DFT results

With HSE06 on r2SCAN+rVV10 geometries, we obtain for monoclinic (P21/c) Hf<sub>0.5</sub>Zr<sub>0.5</sub>O<sub>2</sub> with Ga on 6.25% and Sc on 6.25% of cation sites and compensating vacancies on 3.12% of O sites (zero external stress, random alloy modelled by one Hf<sub>14</sub>Zr<sub>14</sub>Ga<sub>2</sub>Sc<sub>2</sub>O<sub>62</sub> SQS) (remark: not checked against measurements) a computed band-gap energy (counting any defect levels) of 5.3 eV. Calculations on antipolar orthorhombic (Pbca) ZrO2 with Ce on 37.5% of the cation sites (stress-free, one quasi-random Zr20Ce12O64 cell) with HSE06 on r2SCAN+rVV10 geometries (remark: not checked against measurements; the antipolar phase is strongly distorted) yield a computed band-gap energy (counting any defect levels) of 3.7 eV. Calculations on a bilayer of α-In2Se3-type In2S3 (fourfold side down) in AbBcA BcCaB stacking (stacking written from the bottom layer up, anion sites capitalized) with LDA (remark: not checked against measurements; rough, as the gap is nearly or fully closed; a layer's own planes slip at some shifts, so it may keep its form only by symmetry; a negative gap means that bands overlap) yield a computed band-gap energy of 0.0 eV. Calculations on an NbOI2-type monolayer of NbOBr2 (at +4% biaxial strain, relaxed from a polar start) with HSE06 on r2SCAN+rVV10 geometries (remark: not checked against measurements) yield a computed band-gap energy of 2.0 eV. Calculations on Pca2₁ HfO<sub>2</sub> with 3.12% Be on cation sites, compensated by vacancies on 1.56% of O sites ((111) film, 0% epitaxial strain, one Hf<sub>31</sub>BeO<sub>63</sub> SQS supercell) with HSE06 on r2SCAN+rVV10 geometries (remark: not checked against measurements) yield a computed band-gap energy (counting any defect levels) of 5.4 eV. Calculations on wurtzite-type GaN with yttrium substituted on 33.3% of the cation sites ((0001) film, +2% epitaxial strain, one Ga<sub>32</sub>Y<sub>16</sub>N<sub>48</sub> SQS supercell) with r2SCAN (remark: the same calculation in HSE06 missed its lab check) yield a computed band-gap energy (counting any defect levels) of 2.0 eV. Calculations on wurtzite MgO with 4 Be for Mg in 16 formula units (SG P1, 1 SQS cell, unstressed) with HSE06 on r2SCAN+rVV10 geometries (remark: not checked against measurements; the wurtzite cell's phonons weren't tested) yield a computed band-gap energy of 5.6 eV. Calculations on rocksalt-structured AlN with 25% of its cation sites taken by Zn and 25% by Si (zero external stress, random alloy modelled by one Al<sub>24</sub>Zn<sub>12</sub>Si<sub>12</sub>N<sub>48</sub> SQS) with HSE06 on r2SCAN+rVV10 geometries (remark: this method missed its lab check) yield a computed band-gap energy (counting any defect levels) of 3.9 eV. Calculations on a rutile cell of 8 TiO<sub>2</sub> formula units in which 1 In and 1 V occupy Ti sites (most stable of the configurations tested, unstressed, P1 space group) with PBEsol (remark: not checked against measurements) yield a computed band-gap energy of 1.7 eV. Calculations on anatase TiO2 with 2 Sc for Ti and 2 Sb for Ti in 8 formula units (lowest arrangement found, stress-free, space group P2221) with LDA (remark: not checked against measurements) yield a computed band-gap energy of 3.2 eV. With PBEsol, we obtain for a (111) superlattice of rock-salt SrO and BaO (1 and 1 cation planes in turn, stress-free, space group R-3m) (remark: not checked against measurements) a computed band-gap energy of 2.5 eV. Calculations on Al-doped rutile TiO<sub>2</sub> with 2 Al replacing Ti and 1 O vacancy per 8 formula units (most energetically favorable configuration examined, (110) film epitaxially constrained to the MoO<sub>2</sub> lattice, symmetry P1) with LDA (remark: not checked against measurements) yield a computed band-gap energy of 2.4 eV. With HSE06, we obtain for Pca2₁ HfO<sub>2</sub> with Lu on 6.25% and Nb on 6.25% of the cation sites (zero external stress, random alloy modelled by one Hf<sub>28</sub>Lu<sub>2</sub>Nb<sub>2</sub>O<sub>64</sub> SQS) (remark: not checked against measurements) a computed band-gap energy (counting any defect levels) of 4.8 eV. With HSE06 on r2SCAN+rVV10 geometries, we obtain for zinc blende Ga0.75Sc0.25N with Lu on 4.17% of the cation sites (stress-free, one quasi-random Ga34Sc12Lu2N48 cell) (remark: this method missed its lab check) a computed band-gap energy (counting any defect levels) of 3.5 eV. Calculations on Pca2₁ HfO<sub>2</sub> with 6.25% Dy on cation sites, compensated by vacancies on 1.56% of O sites (zero external stress, random alloy modelled by one Hf<sub>30</sub>Dy<sub>2</sub>O<sub>63</sub> SQS) with HSE06 on r2SCAN+rVV10 geometries (remark: not checked against measurements; 4f levels left out) yield a computed band-gap energy (counting any defect levels) of 4.9 eV. Calculations on perovskite SrTiO<sub>3</sub> with 1 Sr replaced by Ba in a supercell of 4 formula units ((001) film clamped to the lattice of LaNiO3, space group Cmm2) with DD-PBE0 on r2SCAN+rVV10 geometries (remark: not checked against measurements; for one orientation of the dopants) yield a computed band-gap energy of 3.6 eV. Calculations on O-doped rock-salt (Fm3̄m) Al<sub>0.83</sub>Sc<sub>0.17</sub>N with 12.5% O on the anion sublattice and 4.17% charge-compensating vacancies on the cation sublattice (zero external stress, random alloy modelled by one Al<sub>38</sub>Sc<sub>8</sub>N<sub>42</sub>O<sub>6</sub> SQS) with LDA (remark: the same calculation in HSE06 missed its lab check) yield a computed band-gap energy (counting any defect levels) of 2.2 eV. Calculations on antipolar orthorhombic (Pbca) ZrO<sub>2</sub> doped with 3.12 cat.% Ge (zero external stress, random alloy modelled by one Zr<sub>31</sub>GeO<sub>64</sub> SQS) with LDA (remark: not checked against measurements) yield a computed band-gap energy (counting any defect levels) of 3.4 eV. Calculations on polar orthorhombic (Pca21) HfO<sub>2</sub> with Te on 3.12% of the cation sites (zero external stress, single Hf<sub>31</sub>TeO<sub>64</sub> SQS cell, concerted ferroelectric switching via tetragonal geometry) with HSE06 on r2SCAN+rVV10 geometries yield a computed band-gap energy (at the transition state) of 5.0 eV. Calculations on Y-doped layered hexagonal Ga<sub>0.75</sub>Sc<sub>0.25</sub>N (2.08% of cation sites, layers held flat) (zero external stress, random alloy modelled by one Ga<sub>35</sub>Sc<sub>12</sub>YN<sub>48</sub> SQS) with r2SCAN+rVV10 (remark: the same calculation in HSE06 missed its lab check) yield a computed band-gap energy (counting any defect levels) of 1.9 eV. Calculations on Mg-doped layered hexagonal ZnO (66.7% of cation sites, layers held flat) (in-plane lattice fixed to that of wurtzite (0001) at +2% biaxial strain, one Mg<sub>32</sub>Zn<sub>16</sub>O<sub>48</sub> special quasirandom structure) with HSE06 on r2SCAN+rVV10 geometries (remark: this method missed its lab check) yield a computed band-gap energy (counting any defect levels) of 4.1 eV. With HSE06 on r2SCAN+rVV10 geometries, we obtain for Mg-Hf co-doped wurtzite GaN with 12.5% Mg and 12.5% Hf on the cation sites (zero stress, one Ga<sub>36</sub>Mg<sub>6</sub>Hf<sub>6</sub>N<sub>48</sub> SQS supercell, coherent switching path through the planar layered-hexagonal structure) a computed band-gap energy (at the transition state) of 2.5 eV. With LDA, we obtain for polar orthorhombic (Pca21) ZrO2 with Si on 3.12% of the cation sites (stress-free, one quasi-random Zr31SiO64 cell) (remark: not checked against measurements) a computed band-gap energy (counting any defect levels) of 3.8 eV. With HSE06 on r2SCAN+rVV10 geometries, we obtain for Pca2₁ HfO<sub>2</sub> with 6.25% Al on cation sites, compensated by vacancies on 1.56% of O sites (zero external stress, single Hf<sub>30</sub>Al<sub>2</sub>O<sub>63</sub> SQS cell, concerted ferroelectric switching via tetragonal geometry) (remark: the tetragonal structure is distorted) a computed band-gap energy (at the transition state) of 5.5 eV.